compound	symmetry	system	theory	remark	result
amorphous In-Ga mixed oxide with a molar In-to-Ga ratio of 1:5	-	Ga atom (bonded to 4 O at 1.81 to 1.86 Å) (the higher in coupling of 2 such), pristine, quenched model 8	DFT-r2SCAN	such values missed their lab check; a learned potential made the glass	quadrupole coupling C_Q of ⁷¹Ga 22.4 MHz; field-gradient asymmetry η 0.60
NiF2(110)	-	reaction Ni* + 2 F* + Zn(C2H5)2(g) → Ni vacancy + NiF(C2H5)(g) + ZnF(C2H5)(g) at a top Ni atom (originally bonded to 5 F), 1.20 nm² cell	HSE06-D3(BJ)//r2SCAN+rVV10	r2SCAN+rVV10 missed its lab check on which materials etch; another spin state is close in energy	overall reaction energy per atom removed 5.40 eV
hydroxylated α-Al2O3(0001), with 15.3 bridging OH per nm²	-	band of the bend of OH bonded to two Al (the 3rd highest in wavenumber of 4 such; one mode per cell) at the reacting site after the step O-SiMe3* + AlMe3 → O-AlMe2* + SiMe4 (earlier: SiMe3(NMe2) binds at O-H and loses NMe2 as HNMe2), 1.4 nm² cell	DFT-PBEsol	such values missed their lab check in r2SCAN+rVV10; the product may have lower forms; less sure, as it couples to atoms that were held	harmonic wavenumber 781 cm-1
monoclinic ZrO2	P21/c	C on O's site next to Y on Zr's site, charge +2, at a 3-fold site of O, C1 symmetry, local vibrational mode: the 2nd highest of 2, mainly a stretch of O-C	RPBE at r2SCAN's lattice	its lab check passed, but had no case like this	harmonic wavenumber 916 cm-1
AlH3(N(CH3)3) adsorbed on Ir(111) precovered with 2.5 Me-amd per nm²	-	1.61 nm² cell, Me-amd: N,N'-dimethylacetamidinate	rev-vdW-DF2	this method missed its lab check on clean surfaces; it may split as it lands	adsorption energy (negative if bound) -3.44 eV
Si dangling bond back-bonded to three O atoms near the Si(001)/SiO2 interface, model 2	-	2.6 Å into the amorphous SiO2 from interface 1, total charge 0, reaction: Si-H + H2S → Si-SH + H2	DFT-HSE06	one path at one site in one model; not checked against measurements	reaction energy (final less initial state) 0.24 eV
aluminum nitride	P63mc	V replacing Al at a mixed edge–screw threading dislocation with an a+c Burgers vector, Burgers vector b = 1/3⟨11-23⟩, ξ ∥ [0001], glide plane (1-100), most stable core structure found, defect spacing of 10.0 Å along the dislocation line	dielectric-dependent r2SCAN hybrid on r2SCAN geometries	the same calculation in r2SCAN missed its lab check in Si; may not be converged with the cell's size	binding energy to the dislocation (positive if they attract, charge 0) 1.04 eV
vacancy on the C site near the interface of SiO2 on the polar faces of 4H-polytype SiC, model 3	-	SiO2 on C-face 4H-SiC(000-1), interface 2, 3.2 Å deep in the 4H-SiC, site with 4 Si neighbours	TASK	one site in one model; a metastable level in HSE06; includes a wider rearrangement of the stack; the carrier is trapped on other atoms nearby; involves a charge that breaks a bond of the interface's own; the same calculation in HSE06 missed its lab check	transition level above valence band of 4H-SiC (0/-1) 2.40 eV